When the reaction Si-C + CH3OH → Si-OCH3 + H-C of one molecule with one Si-C bond in Si28B24N54C8H10 model of amorphous SiBCN with 8 at.% hydrogen (one site chosen for a low TS energy: bond length 1.82 Å, Si under attack bound to 3 N and 1 C, departing C bound to 1 B and 2 Si at 106° and 133° from the bond) is calculated with transition-state theory on r²SCAN+rVV10 (remark: not checked against measurements; the glass is a bond-switching model; other bonds change too; this glass's gap and easiest reactions may be those of defects; the attacked bond doesn't fully break; no tunnelling or back reaction), the log10(k/s⁻¹) at 400 °C, with the molecule already next to the bond is 7.6 and the log10(k/s⁻¹) at 900 °C, with the molecule already next to the bond is 9.5. We ran r²SCAN+rVV10 + harmonic transition-state theory on rescaled rev-vdW-DF2 geometries and vibrations on inward Cl diffusion at Rh(110) (1.6 Cl atoms/nm² coverage, out of the favoured surface site into the favoured site 2.15 to 4.3 Å below the surface) (remark: not checked against measurements; a lower route may have been missed) and found that its log10 k (k in s⁻¹) at 200 °C is -74.8, its log10 k (k in s⁻¹) at 300 °C is -59.7 and its log10 k (k in s⁻¹) at 400 °C is -49.1. We ran r²SCAN+rVV10 + harmonic transition-state theory on rescaled rev-vdW-DF2 geometries and vibrations on outward P diffusion at TaSi2(10-12) (Si-terminated) (1.0 P atoms/nm², from the most stable subsurface site within 2.15 Å of the surface to the most stable surface site) (remark: not checked against measurements; a host atom moved far off its site; metastable, as a structure with a displaced host atom lies over 1 eV lower; rough, as the saddle is mainly a motion of other atoms) and found that its log10 k (k in s⁻¹) at 200 °C is 9.2, its log10 k (k in s⁻¹) at 300 °C is 9.8 and its log10 k (k in s⁻¹) at 400 °C is 10.3. We ran rev-vdW-DF2 + harmonic transition-state theory on N out-diffusion at the stepped Ru(10-15) surface (N coverage 9.9 nm⁻² (10 per cell), least strongly bound atom, lowest-energy site at depth 2.15–4.3 Å → lowest-energy subsurface site at depth ≤ 2.15 Å, others stay on the surface) (remark: not checked against measurements) and found that its log10 k (k in s⁻¹) at 200 °C is 1.4, its log10 k (k in s⁻¹) at 300 °C is 3.4 and its log10 k (k in s⁻¹) at 400 °C is 4.8. We ran RPBE + harmonic transition-state theory on rescaled rev-vdW-DF2 geometries and vibrations on out-diffusion of fluorine at the (100) face of molybdenum (1.3 F atoms/nm², from the most stable subsurface site within 2.15 Å of the surface to the most stable surface site) (remark: not checked against measurements) and found that its log10 k (k in s⁻¹) at 200 °C is 9.3, its log10 k (k in s⁻¹) at 300 °C is 9.8 and its log10 k (k in s⁻¹) at 400 °C is 10.2. We ran r²SCAN+rVV10 + harmonic transition-state theory on rescaled rev-vdW-DF2 geometries and vibrations on outward migration of H at the tetragonal MoSi2(110) surface with mixed Mo/Si termination (areal density 1.9 H atoms/nm², from the strongest binding site no more than 2.15 Å below the surface to the strongest one on it, ignoring tunnelling) (remark: not checked against measurements) and found that its log10 k (k in s⁻¹) at 200 °C is 11.1, its log10 k (k in s⁻¹) at 300 °C is 11.5 and its log10 k (k in s⁻¹) at 400 °C is 11.7. We ran transition-state theory on r²SCAN+rVV10 on the reaction Ta-O + CH3OH → Ta-OCH3 + H-O of one molecule with one Ta-O bond in amorphous Ta2O5 (at one 1.84 Å bond picked as typical, with the attacked Ta bonded to 6 O, and the leaving O to 2 Ta at an angle of 145° to the bond) (remark: not checked against measurements; a learned potential made the glass; other bonds change too; the search is unsure in glasses with a metal; includes the molecule's move from another atom, where it may react more easily; rough, as the saddle's unstable mode wasn't resolved; the attacked bond doesn't fully break; a higher saddle may lie on the way; the search may have missed a lower form; no tunnelling or back reaction) and found that its log10(k/s⁻¹) at 400 °C, with the molecule already next to the bond is 2.3 and its log10(k/s⁻¹) at 900 °C, with the molecule already next to the bond is 6.6. When the reaction Al-N + NH3 → Al-NH2 + H-N of one molecule with one Al-N bond in Al3O3N glass (Al–N 1.92 Å, one bond taken as typical, target Al linked to 2 O and 2 N, outgoing N linked to 4 Al at 100°/101°/113° to the bond) is calculated with transition-state theory on r²SCAN+rVV10 (remark: not checked against measurements; a learned potential made the glass; other bonds change too; the search is unsure in glasses with a metal; includes the molecule's move from another atom, where it may react more easily; rough, as the saddle's unstable mode wasn't resolved; no tunnelling or back reaction), the log10(k/s⁻¹) at 400 °C, with the molecule already next to the bond is -0.3 and the log10(k/s⁻¹) at 900 °C, with the molecule already next to the bond is 5.6. When the reaction Si-H + H2 → Si-H + H2 of one molecule with one Si-H bond in a-SiCN:H with 21 at.% H (modeled as Si46N32C26H28) (attack at Si bearing 1 H and 3 N, leaving H attached to 1 Si, one 1.46 Å bond chosen as representative) is calculated with transition-state theory on r²SCAN+rVV10 (remark: not checked against measurements; the glass is a bond-switching model; other bonds change too; this glass's gap and easiest reactions may be those of defects; no tunnelling or back reaction), the log10(k/s⁻¹) at 400 °C, with the molecule already next to the bond is -5.5, the log10 of the reaction rate per bond in s⁻¹ at 400 °C, in equilibrium with the gas at 1 bar is -12.1, the log10(k/s⁻¹) at 900 °C, with the molecule already next to the bond is 1.7 and the log10 of the reaction rate per bond in s⁻¹ at 900 °C, in equilibrium with the gas at 1 bar is -4.2. We ran rev-vdW-DF2 + harmonic transition-state theory on inward migration of oxygen at the Co/Si-terminated (110) surface of CoSi2 (9.9 oxygen adatoms per square nanometer (8 per cell), all left on the surface but the most weakly bound, which moves from its best buried site no deeper than 2.15 Å to its best site 2.15 to 4.3 Å deep) (remark: not checked against measurements; metastable, as a structure with a displaced host atom lies lower) and found that its log10 k (k in s⁻¹) at 200 °C is -8.5, its log10 k (k in s⁻¹) at 300 °C is -4.8 and its log10 k (k in s⁻¹) at 400 °C is -2.1. We ran transition-state theory on r²SCAN+rVV10 on the reaction Y-O + H2 → Y-H + H-O of one molecule with one Y-O bond in Y2O3 glass (for one 2.28 Å Y–O bond giving a low product, where the attacked Y has 6 O nearest neighbours and the leaving O has 4 Y at 89°, 100° and 134° to the bond) (remark: not checked against measurements; a learned potential made the glass; other bonds change too; may be several orders of magnitude too high; the search is unsure in glasses with a metal; the attacked bond doesn't fully break; no tunnelling or back reaction) and found that its log10(k/s⁻¹) at 25 °C, with the molecule already next to the bond is 8.2 and its log10 of the reaction rate per bond in s⁻¹ at 25 °C, in equilibrium with the gas at 1 bar is -3.7. We ran RPBE + harmonic transition-state theory on rescaled rev-vdW-DF2 geometries and vibrations on inward diffusion of N at the Si/Ti-terminated TiSi(210) surface (axes b < c < a, 1.0 N atoms/nm², from its most stable site on the surface to that up to 2.15 Å deep) (remark: not checked against measurements; a lower route may have been missed) and found that its log10 k (k in s⁻¹) at 200 °C is -1.5, its log10 k (k in s⁻¹) at 300 °C is 1.0 and its log10 k (k in s⁻¹) at 400 °C is 2.8.